Ca3Pd3Ga8 (space group #71) by DFT (r2SCAN) => reflectance at 450 nm 54 %, reflectance at 550 nm 58 %, reflectance at 633 nm 59 %, reflectance at 650 nm 59 %
Fe2B3 (space group #194) by DFT (r2SCAN) => reflectance at 450 nm 45 %, reflectance at 550 nm 49 %, reflectance at 633 nm 51 %, reflectance at 650 nm 49 %